Computed values

Mg3Bi2S2Cl8 [C2/m] by r²SCAN+D3(BJ) -> ⟨d_NN⟩ (Mg site, 2-fold coordination) 2.367 angstrom